Calculated properties

Compound	Space group	System	Method	Remark	Result
BaAl2O(BO3)2	R32	Ni on Al's site	r2SCAN with HSE06 band edges	-	ZPL energy for electron capture by the 0 charge state 3.36 eV; relaxation energy for electron capture in charge state 0 1.40 eV; mean energy of the phonons coupled to electron capture by a center of charge 0 85 meV; classical barrier for electron capture by multiphonon emission at a center of charge 0 0.69 eV; vertical emission energy for radiative electron capture by the 0 state 1.96 eV; free-to-bound emission linewidth at room temperature (electron capture in charge state 0) 0.84 eV
w-aluminium nitride	-	V_N–Mg_Al complex	HSE	-	(2+/+) double donor level above the valence band 1.21 eV; (2+/+) double donor level below the conduction band 4.39 eV; (+/0) donor level above the valence band 1.47 eV; (+/0) donor level below the conduction band 4.13 eV; (0/-) acceptor level above the valence band 4.85 eV; (0/-) acceptor level below the conduction band 0.75 eV
Pt2B	Pnnm, No. 58	(010) facet, terminated by Pt over B	r²SCAN	-	vacuum work function 5.02 eV
HfS2	R-3m	Gd on Hf's site	HSE	4f levels left out	(0/-) acceptor level above the valence band 0.03 eV; (0/-) acceptor level below the conduction band 1.75 eV
FePS	P21/c, No. 14	-	r²SCAN	-	nearest-neighbour bond length d(Fe–S) 2.18 Å; nearest-neighbour bond length d(P–S) 2.22 Å
HfZrO4	Pc	La on Zr's site next to Ti on Hf's site, an ordered alloy	HSE	-	magnetic moment (q = 0) 1 Bohr magnetons; magnetic moment (q = -1) 0 Bohr magnetons; magnetic moment (q = -2) 1 Bohr magnetons; magnetic moment (q = -3) 2 Bohr magnetons
copper(II) aluminate spinel	-	(111) facet, terminated by a half layer of Al over Cu	r²SCAN	-	local magnetic moment of the topmost Cu atoms 0.59 Bohr magnetons
ordered Ga0.75Al0.25N	Pm, No. 6	point defect Mg_Al	DD-RSH-CAM	further charges may be stable	(0/-) acceptor level above the valence band 0.75 eV; (0/-) acceptor level below the conduction band 3.50 eV